Relaxed structures from a DFT study of Sr on Al's site in GaAl3P4 (P-43m)

They can include metastable forms and reference structures, such as a clean host or a free molecule. Learned potentials proposed many of the starting structures, and made any amorphous part.

A periodic cell (Al17Ga6P24Sr, charge -1), relaxed in r2SCAN with forces of up to 0.10 eV/Å left:
48
Lattice="-5.4726 -5.4726 5.4726 -5.4726 5.4726 5.4726 -5.4726 0 -10.9453" pbc="T T T"
P -9.615 -1.429 -6.801
P -7.045 1.12 -6.643
Al -8.17 -2.782 -5.485
Al -8.257 2.688 -5.456
Ga -5.494 -0.083 -5.413
P -9.392 -4.334 -4.287
P -4.085 1.334 -4.118
P -9.609 1.363 -4.071
P -6.857 -1.426 -4.031
Sr -10.955 -2.654 -2.717
Al -5.487 -2.735 -2.659
Al -2.737 -0.023 -2.739
Al -8.146 0.069 -2.713
Al -10.948 2.735 -2.735
P -6.87 -4.124 -1.358
P -12.289 1.363 -1.4
P -6.771 1.432 -1.372
P -9.577 4.095 -1.369
P -4.105 -1.361 -1.342
P -9.313 -1.114 -1.114
Ga -5.476 0.006 0.011
Al -8.21 2.733 -0.01
Al -8.156 -2.721 0.064
Ga -10.932 0.063 0.057
P -12.281 -1.429 1.325
P -6.841 4.111 1.339
P -6.816 -1.349 1.43
P -9.587 1.441 1.425
P -4.078 1.35 1.356
Al -10.904 -2.734 2.686
Al -13.633 -0.078 2.708
Al -8.209 0.037 2.734
Al -5.46 2.74 2.66
Al -5.516 -2.738 2.786
Al -2.791 -0.08 2.761
P -9.602 -1.346 4.042
P -6.834 1.443 4.044
P -4.087 4.05 4.033
P -6.863 -4.139 4.115
Al -8.263 -2.721 5.406
Ga -5.488 0.063 5.411
Ga -5.451 5.395 5.415
Ga -10.944 0.005 5.459
Al -8.209 2.734 5.482
P -7.097 -1.122 6.585
P -9.645 1.429 6.843
P -6.843 4.096 6.841
Al -8.269 0.065 8.179

A periodic cell (Al17Ga6P24Sr, charge +1, atomic moments summing to 1.1 μB), relaxed in r2SCAN with forces of up to 0.13 eV/Å left:
48
Lattice="-5.4726 -5.4726 5.4726 -5.4726 5.4726 5.4726 -5.4726 0 -10.9453" pbc="T T T"
P -9.544 4.074 -6.861
P -7.114 1.025 -6.552
Al -8.214 -2.803 -5.438
Ga -5.424 -0.113 -5.416
Al -8.284 2.697 -5.403
P -9.557 -4.156 -4.114
P -6.827 -1.448 -4.06
P -4.089 1.335 -4.108
P -12.292 4.078 -4.108
P -9.623 1.33 -4.043
Al -8.092 0.055 -2.767
Al -5.462 -2.75 -2.667
Al -2.719 -0.034 -2.745
Al -10.965 2.731 -2.704
Sr -11.211 -2.434 -2.455
P -4.083 -1.373 -1.361
P -12.308 1.338 -1.369
P -6.765 1.404 -1.362
P -9.552 4.072 -1.38
P -9.199 -1.064 -1.039
Ga -16.376 -0.017 0.009
Ga -5.442 -0.012 -0.003
Al -8.178 2.735 -0.013
Al -8.109 -2.804 0.074
Ga -10.936 0.075 0.086
P -12.298 -1.403 1.338
P -6.799 -1.349 1.402
P -9.547 1.426 1.411
P -4.078 1.351 1.37
P -6.818 4.097 1.353
Al -10.915 -2.736 2.696
Al -2.781 -0.105 2.71
Al -13.683 -0.019 2.701
Al -8.187 0.016 2.728
Al -5.442 2.749 2.696
Al -5.503 -2.759 2.755
P -9.583 -1.355 4.045
P -6.832 -4.154 4.096
P -4.12 -1.451 4.116
P -12.311 1.327 4.098
P -6.822 1.416 4.053
Al -8.265 -2.802 5.373
Ga -5.423 0.046 5.376
Ga -10.939 -0.02 5.454
Al -8.185 2.738 5.466
P -7.161 -1.063 6.48
P -9.62 1.414 6.806
Al -8.298 0.084 8.2

A periodic cell (Al17Ga6P24Sr, charge +3), relaxed in r2SCAN with forces of up to 0.15 eV/Å left:
48
Lattice="-5.4726 -5.4726 5.4726 -5.4726 5.4726 5.4726 -5.4726 0 -10.9453" pbc="T T T"
P -6.817 -1.376 -9.504
P -7.169 0.899 -6.335
Al -8.172 -2.648 -5.357
Ga -5.238 -0.054 -5.404
Al -8.335 2.693 -5.279
P -6.669 -1.381 -4.106
P -9.646 1.296 -3.968
P -9.402 -3.642 -3.597
Al -8.118 -0.115 -2.789
Al -2.681 -0.012 -2.766
Al -5.474 2.686 -2.784
Sr -12.094 -2.722 -2.722
Al -10.933 2.753 -2.646
P -9.395 -1.919 -1.889
P -4.026 -1.349 -1.389
P -6.806 1.31 -1.404
P -9.48 4.096 -1.392
P -14.997 -1.343 -1.314
P -12.364 1.411 -1.33
Al -8.1 -2.809 -0.102
Al -8.117 2.719 -0.051
Ga -5.406 -0.002 -0.023
Ga -0.118 -0.036 -0.014
Ga -11.102 0.108 0.118
P -6.838 -1.341 1.287
P -9.503 1.342 1.286
P -6.785 4.107 1.338
P -9.473 -4.058 1.363
P -12.338 -1.389 1.376
P -4.015 1.396 1.416
Al -5.547 -2.704 2.689
Al -8.175 -0.01 2.678
Al -10.836 2.695 2.745
Al -5.446 2.788 2.716
Al -2.832 -0.15 2.798
Al -13.586 0.07 2.823
P -9.608 -1.356 3.993
P -6.832 1.424 4.027
P -6.825 -4.076 4.109
P -12.137 1.324 4.125
P -4.183 -1.455 4.159
Al -8.314 -2.729 5.323
Ga -5.423 0.103 5.394
Al -8.166 2.764 5.447
Ga -10.862 -0.03 5.475
P -7.271 -0.88 6.399
P -9.614 1.472 6.809
Al -8.337 0.196 8.236

A periodic cell (Al17Ga6P24Sr, atomic moments summing to 0.5 μB), relaxed in r2SCAN with forces of up to 0.17 eV/Å left:
48
Lattice="-5.4726 -5.4726 5.4726 -5.4726 5.4726 5.4726 -5.4726 0 -10.9453" pbc="T T T"
Al -8.202 -0.051 -8.174
P -9.564 -1.429 -6.807
P -6.91 1.243 -6.757
Al -8.187 -2.833 -5.459
Ga -5.497 -0.06 -5.458
Al -8.234 2.637 -5.466
Ga -10.92 5.414 -5.465
P -9.51 -4.224 -4.165
P -6.847 -1.429 -4.069
P -9.603 1.3 -4.062
P -4.104 1.313 -4.09
P -12.31 4.066 -4.089
Al -5.486 -2.732 -2.668
Sr -10.941 -2.205 -2.717
Al -8.094 0.049 -2.715
Al -2.733 -0.039 -2.727
Al -10.944 2.706 -2.728
P -12.287 1.303 -1.392
P -9.58 4.064 -1.363
P -4.102 -1.377 -1.338
P -6.768 1.41 -1.34
P -9.163 -1.063 -0.951
Ga -5.459 -0.018 0.032
Al -8.209 2.728 0.002
Al -8.112 -2.817 0.124
Ga -10.95 0.035 0.109
P -12.329 -1.429 1.352
P -4.088 1.336 1.386
P -9.58 1.423 1.432
P -6.837 4.097 1.356
P -6.801 -1.359 1.452
Al -10.929 -2.74 2.695
Al -13.691 -0.05 2.72
Al -8.209 0.015 2.748
Al -5.458 2.742 2.69
Al -5.488 -2.742 2.796
P -9.615 -1.364 4.039
P -6.838 -4.159 4.11
P -12.331 1.333 4.106
P -6.839 1.422 4.063
P -4.096 4.046 4.09
Al -8.299 -2.815 5.372
Ga -5.472 0.029 5.384
Ga -10.952 -0.017 5.458
Al -8.208 2.727 5.493
P -7.236 -1.081 6.462
P -9.646 1.408 6.836
Al -8.317 0.045 8.204

A periodic cell (Al17Ga6P24Sr, charge +2, atomic moments summing to 1.6 μB), relaxed in r2SCAN:
48
Lattice="-5.4726 -5.4726 5.4726 -5.4726 5.4726 5.4726 -5.4726 0 -10.9453" pbc="T T T"
P -7.174 0.943 -6.497
Al -8.228 -2.805 -5.439
Ga -5.372 -0.122 -5.417
Al -8.315 2.713 -5.382
P -9.584 -4.134 -4.094
P -6.835 -1.438 -4.087
P -9.636 1.316 -4.046
Al -2.708 -0.029 -2.759
Al -8.084 0.064 -2.779
Al -10.969 2.737 -2.715
Sr -11.273 -2.454 -2.414
P -4.076 -1.364 -1.383
P -12.311 1.352 -1.373
P -6.768 1.407 -1.37
P -9.541 4.071 -1.401
P -9.193 -1.062 -1.043
Ga -16.375 -0.004 0.004
Ga -5.431 -0.006 -0.026
Al -8.173 2.74 -0.02
Al -8.086 -2.818 0.058
Ga -10.952 0.079 0.076
P -12.297 -1.406 1.328
P -6.815 4.104 1.339
P -9.549 -4.126 1.354
P -6.791 -1.342 1.374
P -9.541 1.419 1.39
P -4.078 1.361 1.359
Al -5.496 -2.758 2.732
Al -10.914 -2.738 2.687
Al -2.801 -0.128 2.662
Al -13.683 -0.01 2.687
Al -8.186 0.009 2.71
Al -5.451 2.751 2.684
Al -10.92 2.729 2.779
P -9.584 -1.349 4.034
P -6.835 1.415 4.039
P -6.817 -4.148 4.084
P -4.121 -1.442 4.117
P -12.299 1.331 4.065
P -4.076 4.069 4.077
Al -8.272 -2.81 5.346
Ga -10.94 -0.018 5.438
Ga -5.433 0.056 5.359
Al -8.19 2.743 5.447
P -7.185 -1.046 6.461
P -9.616 1.409 6.783
P -6.813 4.079 6.814
Al -8.308 0.098 8.216

A periodic cell (Al17Ga6P24Sr, charge +2, atomic moments summing to 1.6 μB), relaxed in r2SCAN:
48
Lattice="-5.4726 -5.4726 5.4726 -5.4726 5.4726 5.4726 -5.4726 0 -10.9453" pbc="T T T"
P -7.175 0.969 -6.487
Al -8.197 -2.769 -5.462
Ga -10.919 5.447 -5.495
Ga -5.381 -0.101 -5.394
Al -8.298 2.745 -5.386
P -9.484 -4.218 -4.181
P -6.841 -1.415 -4.071
P -9.623 1.344 -4.052
P -12.29 4.096 -4.116
Al -8.111 0.069 -2.755
Al -5.457 -2.739 -2.689
Al -2.709 -0.019 -2.741
Al -10.956 2.754 -2.718
Sr -11.217 -2.601 -2.563
P -4.085 -1.358 -1.376
P -12.297 1.373 -1.379
P -6.782 1.408 -1.354
P -9.55 4.089 -1.382
P -9.265 -1.098 -1.08
Ga -5.444 -0.006 -0.014
Al -8.184 2.747 -0.007
Al -8.112 -2.791 0.065
Ga -10.962 0.073 0.067
P -12.286 -1.404 1.347
P -9.548 -4.119 1.375
P -6.81 -1.328 1.391
P -9.555 1.424 1.392
P -4.085 1.37 1.36
P -6.823 4.111 1.352
Al -10.918 -2.743 2.708
Al -5.504 -2.74 2.737
Al -2.813 -0.11 2.678
Al -13.649 -0.028 2.723
Al -8.202 0.025 2.723
Al -5.46 2.751 2.687
P -6.82 -4.128 4.097
P -4.133 -1.422 4.129
P -9.597 -1.337 4.05
P -12.306 1.349 4.091
P -6.847 1.429 4.053
P -4.076 4.07 4.063
Al -8.276 -2.786 5.36
Ga -5.439 0.08 5.379
Ga -10.945 -0.003 5.46
Al -8.201 2.758 5.463
P -7.185 -1.028 6.484
P -9.62 1.424 6.804
Al -8.299 0.112 8.228

A periodic cell (Al17Ga6P24Sr, charge +2, atomic moments summing to 1.6 μB), relaxed in r2SCAN:
48
Lattice="-5.4726 -5.4726 5.4726 -5.4726 5.4726 5.4726 -5.4726 0 -10.9453" pbc="T T T"
P -7.187 0.982 -6.47
Al -8.101 -2.705 -5.538
Ga -5.394 -0.093 -5.366
Al -8.267 2.766 -5.39
P -9.187 -4.482 -4.457
P -9.59 1.346 -4.062
P -12.294 4.101 -4.098
P -6.834 -1.413 -4.04
Sr -11.048 -3.06 -2.844
Al -8.161 0.025 -2.71
Al -2.723 -0.038 -2.736
Al -10.931 2.748 -2.734
Al -5.424 2.699 -2.737
P -4.097 -1.373 -1.366
P -12.258 1.344 -1.397
P -6.798 1.387 -1.36
P -9.56 4.098 -1.375
P -9.448 -1.267 -1.268
Al -8.172 -2.736 0.021
Ga -10.891 0.024 0.017
Ga -5.468 -0.022 -0.01
Al -8.182 2.733 -0.005
P -12.225 -1.419 1.339
P -9.534 -4.12 1.374
P -6.822 -1.357 1.387
P -4.087 1.348 1.355
P -9.552 1.401 1.379
P -6.825 4.099 1.36
Al -5.505 -2.76 2.726
Al -2.837 -0.114 2.706
Al -8.193 0.016 2.72
Al -5.473 2.708 2.679
Al -13.547 -0.105 2.78
Al -10.914 2.705 2.777
P -4.071 4.036 4.037
P -6.835 -4.129 4.097
P -4.156 -1.438 4.136
P -9.581 -1.34 4.059
P -12.3 1.362 4.118
P -6.845 1.405 4.078
Al -8.263 -2.768 5.395
Ga -5.445 0.067 5.419
Ga -5.489 5.371 5.369
Ga -10.938 -0.017 5.47
Al -8.205 2.746 5.469
P -7.084 -1.117 6.59
P -9.601 1.399 6.817
Al -8.262 0.073 8.22

A periodic cell (Al17Ga6P24Sr, charge +1, atomic moments summing to 1.1 μB), relaxed in r2SCAN:
48
Lattice="-5.4726 -5.4726 5.4726 -5.4726 5.4726 5.4726 -5.4726 0 -10.9453" pbc="T T T"
P -6.968 1.215 -6.724
Al -8.212 -2.797 -5.472
Ga -5.497 -0.058 -5.464
Al -8.251 2.671 -5.463
Ga -10.933 5.446 -5.476
P -9.528 -4.188 -4.171
P -6.853 -1.424 -4.086
P -9.63 1.342 -4.069
P -4.123 1.333 -4.112
Al -8.099 0.081 -2.777
Al -5.497 -2.723 -2.683
Sr -11.038 -2.277 -2.671
Al -2.749 -0.02 -2.747
Al -10.968 2.743 -2.731
P -4.113 -1.363 -1.366
P -12.305 1.337 -1.397
P -6.787 1.417 -1.355
P -9.588 4.088 -1.378
P -9.171 -1.007 -0.974
Ga -5.46 -0.002 0.001
Al -8.212 2.755 -0.017
Al -8.129 -2.818 0.091
Ga -10.981 0.079 0.107
P -12.331 -1.405 1.344
P -6.825 -1.339 1.402
P -9.575 1.442 1.413
P -4.101 1.351 1.377
P -6.848 4.11 1.352
Al -10.938 -2.731 2.687
Al -13.704 -0.025 2.707
Al -8.217 0.027 2.726
Al -2.754 -0.045 2.747
Al -5.465 2.76 2.684
Al -5.517 -2.738 2.766
P -9.613 -1.343 4.046
P -6.859 1.436 4.046
P -6.851 -4.145 4.094
P -4.12 -1.423 4.104
P -12.336 1.342 4.088
P -4.101 4.067 4.085
Ga -5.44 0.071 5.35
Al -8.308 -2.816 5.362
Ga -10.973 -0.006 5.452
Al -8.216 2.758 5.47
P -7.261 -0.998 6.416
P -9.654 1.428 6.803
P -6.848 4.093 6.839
Al -8.348 0.097 8.219

A periodic cell (Al17Ga6P24Sr, atomic moments summing to 0.5 μB), relaxed in r2SCAN with forces of up to 0.13 eV/Å left:
48
Lattice="-5.4726 -5.4726 5.4726 -5.4726 5.4726 5.4726 -5.4726 0 -10.9453" pbc="T T T"
Al -8.213 -0.137 -8.178
P -9.578 -1.466 -6.806
P -7.084 0.959 -6.456
Ga -10.844 0.083 -5.56
Al -8.158 -2.8 -5.418
Al -8.219 2.683 -5.361
Ga -5.373 -0.142 -5.338
P -9.458 -4.229 -4.14
P -4.035 1.332 -4.073
P -12.245 4.072 -4.09
P -6.8 -1.463 -3.998
P -9.575 1.333 -4.013
Al -5.44 2.695 -2.76
Sr -11.435 -2.704 -2.744
Al -8.138 -0.026 -2.67
Al -2.677 -0.039 -2.719
Al -10.927 2.714 -2.678
P -14.944 -1.431 -1.397
P -4.047 -1.391 -1.348
P -9.442 -1.316 -1.26
P -12.267 1.338 -1.338
P -6.757 1.359 -1.341
P -9.518 4.06 -1.343
Al -8.157 -2.743 0.028
Ga -16.303 -0.057 0.002
Ga -10.85 -0.008 0.039
Ga -5.406 -0.03 0.017
Al -8.147 2.705 0.015
P -12.254 -1.408 1.368
P -6.799 -1.365 1.395
P -4.009 1.343 1.39
P -9.529 1.387 1.409
P -6.782 4.09 1.364
Al -13.624 -0.049 2.742
Al -8.16 0.01 2.734
Al -5.396 2.747 2.691
Al -5.498 -2.752 2.757
Al -10.901 2.681 2.816
P -9.579 -1.365 4.043
P -6.781 1.428 4.043
P -6.787 -4.159 4.13
P -12.288 1.329 4.137
Al -8.242 -2.768 5.365
Ga -10.911 -0.013 5.472
Al -8.146 2.731 5.482
P -7.167 -0.969 6.424
P -9.594 1.421 6.833
Al -8.244 0.104 8.218

A periodic cell (Al17Ga6P24Sr, atomic moments summing to 0.5 μB), relaxed in r2SCAN with forces of up to 0.15 eV/Å left:
48
Lattice="-5.4726 -5.4726 5.4726 -5.4726 5.4726 5.4726 -5.4726 0 -10.9453" pbc="T T T"
Al -8.235 -0.106 -8.164
P -9.531 4.033 -6.879
P -7.029 1.061 -6.573
Ga -10.883 5.405 -5.481
Al -8.183 -2.802 -5.447
Ga -5.443 -0.122 -5.379
Al -8.232 2.664 -5.412
P -9.454 -4.264 -4.188
P -4.08 1.326 -4.092
P -12.3 4.077 -4.097
P -6.843 -1.451 -4.027
P -9.607 1.34 -4.042
Sr -11.361 -2.633 -2.882
Al -5.475 2.695 -2.779
Al -8.177 -0.019 -2.689
Al -2.729 -0.037 -2.73
Al -10.954 2.722 -2.708
P -4.103 -1.384 -1.36
P -12.295 1.34 -1.371
P -6.802 1.37 -1.361
P -9.561 4.062 -1.354
P -9.467 -1.295 -1.256
Al -8.202 -2.746 0.021
Ga -10.904 -0.008 0.03
Ga -5.464 -0.023 0.003
Al -8.196 2.707 0
P -12.296 -1.417 1.354
P -6.843 -1.366 1.387
P -4.064 1.331 1.381
P -9.583 1.394 1.394
P -6.831 4.091 1.355
Al -13.655 -0.064 2.734
Al -8.21 0.016 2.712
Al -5.444 2.742 2.674
Al -5.541 -2.743 2.755
Al -10.953 2.693 2.795
P -9.623 -1.354 4.031
P -6.838 1.43 4.034
P -6.834 -4.158 4.122
P -4.142 -1.461 4.128
P -12.334 1.333 4.122
Al -8.31 -2.788 5.351
Ga -5.413 0.09 5.367
Ga -10.964 -0.01 5.461
Al -8.2 2.743 5.471
P -7.284 -0.921 6.371
P -9.646 1.427 6.82
Al -8.316 0.112 8.23

A periodic cell (Al17Ga6P24Sr, charge +3), relaxed in r2SCAN with forces of up to 0.11 eV/Å left:
48
Lattice="-5.4726 -5.4726 5.4726 -5.4726 5.4726 5.4726 -5.4726 0 -10.9453" pbc="T T T"
P -7.18 0.993 -6.503
Al -8.238 -2.792 -5.46
Ga -5.411 -0.107 -5.434
Al -8.306 2.742 -5.392
P -9.603 -4.092 -4.103
P -6.852 -1.439 -4.087
P -9.642 1.323 -4.052
P -4.105 1.342 -4.116
Al -2.723 -0.027 -2.761
Al -8.097 0.057 -2.782
Al -5.466 -2.731 -2.68
Al -10.979 2.763 -2.721
Sr -11.305 -2.387 -2.408
P -4.093 -1.351 -1.382
P -12.312 1.349 -1.395
P -6.775 1.422 -1.366
P -9.559 4.091 -1.407
P -9.182 -1.031 -1.011
Al -8.135 -2.829 0.045
Ga -16.377 0.016 0.002
Ga -5.446 0.006 -0.029
Al -8.186 2.764 -0.036
Ga -10.955 0.101 0.076
P -12.302 -1.371 1.339
P -6.824 4.113 1.343
P -6.827 -1.302 1.359
P -4.09 1.367 1.355
P -9.549 1.456 1.387
Al -10.918 -2.728 2.684
Al -5.536 -2.75 2.711
Al -2.791 -0.092 2.671
Al -13.71 0.023 2.681
Al -8.202 0.049 2.708
Al -5.445 2.768 2.681
P -9.583 -1.321 4.037
P -6.845 1.44 4.045
P -6.834 -4.142 4.074
P -4.144 -1.434 4.089
P -12.318 1.343 4.076
Al -8.265 -2.819 5.355
Ga -10.952 -0.005 5.436
Ga -5.434 0.049 5.362
Al -8.194 2.769 5.456
P -7.221 -1.017 6.422
P -9.635 1.441 6.769
P -6.819 4.102 6.816
Al -8.328 0.116 8.19
P -9.55 -1.38 9.548

A periodic cell (Al17Ga6P24Sr, atomic moments summing to 0.5 μB), relaxed in r2SCAN with forces of up to 0.13 eV/Å left:
48
Lattice="-5.4726 -5.4726 5.4726 -5.4726 5.4726 5.4726 -5.4726 0 -10.9453" pbc="T T T"
P -7.26 0.879 -6.398
Al -8.204 -2.782 -5.447
Ga -5.392 -0.132 -5.371
Al -8.308 2.75 -5.378
P -9.505 -4.208 -4.168
P -9.621 1.348 -4.052
P -12.281 4.102 -4.123
P -6.843 -1.431 -4.033
Al -2.712 -0.008 -2.756
Al -8.15 0.04 -2.709
Al -10.968 2.737 -2.711
Sr -11.326 -2.773 -2.496
P -4.08 -1.353 -1.374
P -12.308 1.368 -1.369
P -6.772 1.416 -1.381
P -9.548 4.088 -1.393
P -9.385 -1.212 -1.233
Al -8.145 -2.706 0.016
Ga -16.356 -0.019 -0.043
Ga -5.441 0.012 -0.015
Ga -10.876 0.057 0.013
Al -8.175 2.742 -0.015
P -9.542 -4.103 1.35
P -12.266 -1.387 1.316
P -6.813 4.126 1.331
P -6.801 -1.335 1.385
P -9.55 1.429 1.391
P -4.059 1.385 1.351
Al -10.914 -2.726 2.691
Al -5.505 -2.736 2.736
Al -2.827 -0.13 2.687
Al -13.643 -0.021 2.689
Al -8.184 0.034 2.715
Al -5.448 2.765 2.674
Al -10.923 2.722 2.791
P -9.58 -1.344 4.03
P -6.818 1.446 4.033
P -6.832 -4.124 4.091
P -4.145 -1.431 4.136
P -12.311 1.356 4.098
Al -8.228 -2.712 5.383
Ga -10.922 0.011 5.439
Ga -5.477 0.068 5.395
Al -8.188 2.751 5.455
P -7.043 -1.127 6.58
P -9.612 1.434 6.813
Al -8.238 0.089 8.151
P -9.522 -1.39 9.507

A periodic cell (Al17Ga6P24Sr, atomic moments summing to 0.5 μB), relaxed in r2SCAN with forces of up to 0.21 eV/Å left:
48
Lattice="-5.4726 -5.4726 5.4726 -5.4726 5.4726 5.4726 -5.4726 0 -10.9453" pbc="T T T"
P -7.025 1.15 -6.676
Al -8.199 -2.8 -5.505
Ga -5.502 -0.078 -5.454
Al -8.264 2.672 -5.468
P -9.444 -4.292 -4.271
P -6.861 -1.433 -4.071
P -9.627 1.341 -4.083
P -4.11 1.324 -4.114
Al -8.119 0.083 -2.764
Al -5.496 -2.733 -2.682
Al -2.739 -0.023 -2.739
Al -10.955 2.73 -2.744
Sr -10.858 -2.515 -2.597
P -4.114 -1.369 -1.364
P -12.299 1.346 -1.416
P -6.784 1.417 -1.357
P -9.576 4.082 -1.381
P -9.162 -0.986 -0.959
Ga -5.454 -0.005 0.007
Al -8.206 2.755 -0.007
Al -8.12 -2.79 0.102
Ga -10.974 0.081 0.086
P -12.307 -1.429 1.335
P -6.81 -1.343 1.426
P -9.577 1.437 1.416
P -4.091 1.354 1.357
P -6.838 4.11 1.353
Al -10.921 -2.736 2.687
Al -13.674 -0.052 2.692
Al -2.774 -0.062 2.748
Al -8.214 0.032 2.744
Al -5.469 2.73 2.681
Al -5.498 -2.761 2.769
P -9.606 -1.364 4.04
P -4.102 4.053 4.046
P -6.862 -4.137 4.099
P -4.142 -1.42 4.113
P -12.336 1.339 4.097
P -6.846 1.426 4.061
Al -8.263 -2.742 5.403
Ga -5.515 0.025 5.406
Ga -5.462 5.408 5.426
Ga -10.95 -0.015 5.454
Al -8.218 2.743 5.472
P -7.089 -1.169 6.597
P -9.633 1.407 6.822
P -6.849 4.086 6.836
Al -8.275 0.034 8.163

A periodic cell (Al17Ga6P24Sr, charge +2, atomic moments summing to 1.6 μB), relaxed in r2SCAN:
48
Lattice="-5.4726 -5.4726 5.4726 -5.4726 5.4726 5.4726 -5.4726 0 -10.9453" pbc="T T T"
P -7.186 0.968 -6.497
Al -8.206 -2.775 -5.47
Ga -5.397 -0.112 -5.4
Al -8.311 2.74 -5.391
P -9.5 -4.217 -4.187
P -6.854 -1.425 -4.072
P -9.636 1.34 -4.056
P -4.091 1.35 -4.107
Al -8.116 0.074 -2.766
Al -5.466 -2.741 -2.689
Al -2.724 -0.024 -2.748
Al -10.967 2.752 -2.724
Sr -11.173 -2.584 -2.527
P -4.097 -1.36 -1.376
P -12.305 1.366 -1.387
P -6.79 1.409 -1.359
P -9.559 4.084 -1.389
P -9.244 -1.071 -1.058
Ga -5.456 -0.007 -0.017
Al -8.194 2.745 -0.01
Al -8.116 -2.798 0.067
Ga -10.971 0.079 0.069
P -12.291 -1.41 1.34
P -6.834 4.106 1.35
P -6.812 -1.338 1.389
P -9.562 1.423 1.394
P -4.095 1.363 1.356
Al -5.505 -2.751 2.737
Al -10.922 -2.742 2.706
Al -2.817 -0.112 2.667
Al -13.662 -0.031 2.712
Al -8.207 0.018 2.719
Al -5.468 2.745 2.683
P -9.6 -1.339 4.05
P -6.854 1.421 4.049
P -6.835 -4.134 4.091
P -4.137 -1.423 4.123
P -12.316 1.343 4.085
P -4.09 4.064 4.063
Al -8.281 -2.792 5.363
Ga -5.452 0.071 5.376
Ga -5.459 5.445 5.443
Ga -10.954 -0.01 5.457
Al -8.209 2.75 5.456
P -7.176 -1.053 6.497
P -9.624 1.414 6.798
P -6.828 4.091 6.818
Al -8.306 0.097 8.224

A periodic cell (Al35Ga12P48Sr, charge -1), relaxed in r2SCAN:
96
Lattice="5.4726 10.9453 5.4726 5.4726 5.4726 -10.9453 -5.4726 10.9453 -5.4726" pbc="T T T"
Al 0 13.682 -13.682
P 1.361 15.061 -12.318
P 4.089 17.781 -12.32
Al 2.724 13.686 -10.957
Ga -0.034 16.363 -10.893
Ga 5.465 16.413 -10.949
Al 2.781 19.174 -10.897
P 3.889 9.773 -9.786
P 1.339 12.353 -9.595
P 4.1 15.04 -9.58
P 1.368 17.779 -9.582
P 6.838 17.768 -9.572
P -1.39 15.003 -9.526
P 4.141 20.521 -9.537
Sr 5.5 8.186 -8.173
Al -2.712 10.935 -8.221
Al 2.691 10.981 -8.24
Al 0.008 13.675 -8.215
Al 5.469 13.667 -8.212
Al 2.731 16.406 -8.215
Al -0.004 19.142 -8.216
Al 5.475 19.139 -8.208
Al 2.737 21.888 -8.204
Al 8.199 21.881 -8.212
P -1.315 12.298 -6.886
P 4.103 17.769 -6.852
P 6.81 20.511 -6.876
P 1.383 9.562 -6.848
P 4.098 12.304 -6.846
P 1.372 15.039 -6.846
P 6.84 15.033 -6.843
P 9.571 17.768 -6.844
P 1.368 20.51 -6.846
P 4.099 23.263 -6.842
P 3.851 6.599 -6.616
P 7.09 9.826 -6.6
Ga -0.006 5.465 -5.453
Ga 0.008 10.928 -5.485
Al -2.687 13.643 -5.529
Al 2.735 13.668 -5.478
Al 8.217 13.678 -5.464
Ga -0.003 16.397 -5.48
Ga 5.473 16.405 -5.47
Al 2.744 19.138 -5.485
Al 8.171 19.162 -5.516
Ga 5.476 21.887 -5.481
Al 2.679 8.169 -5.418
Ga 5.492 10.999 -5.415
P -3.873 12.077 -4.339
P -1.319 9.529 -4.125
P 4.101 9.567 -4.113
P 1.367 12.305 -4.105
P -1.38 15.041 -4.107
P 4.097 15.035 -4.105
P 9.579 15.05 -4.105
P 1.382 17.759 -4.13
P 6.849 17.771 -4.106
P 4.114 20.504 -4.118
P 1.33 6.821 -4.043
P 6.84 12.365 -4.043
Al -2.686 10.882 -2.771
Al 0.04 19.145 -2.777
Al 2.722 5.449 -2.722
Al -0.006 8.2 -2.729
Al 2.723 10.917 -2.741
Al -0.01 13.671 -2.74
Al 5.428 13.669 -2.7
Al 8.147 16.344 -2.712
Al 2.735 16.4 -2.738
Al -2.679 16.472 -2.714
Al 5.484 19.139 -2.74
P 1.357 4.09 -1.356
P 4.098 6.833 -1.372
P -1.397 6.879 -1.406
P 1.361 9.566 -1.364
P 4.069 12.283 -1.363
P 1.363 15.037 -1.369
P -1.312 17.843 -1.376
P 4.108 17.77 -1.378
P 1.401 20.476 -1.429
P 6.779 14.998 -1.343
Ga 0.027 21.824 -0.062
Ga -0.032 5.515 -0.045
Al 2.73 8.196 0
Ga 5.47 10.934 -0.001
Al 2.724 13.665 0.007
Al 8.198 13.668 0.01
Ga -0.001 16.419 0
Al 2.748 19.139 -0.011
P 1.368 6.832 1.367
P 4.106 9.56 1.361
P 6.838 12.298 1.375
P 4.092 15.032 1.374
P 1.372 17.789 1.366
Al 2.74 10.924 2.736
Al 5.468 13.667 2.744
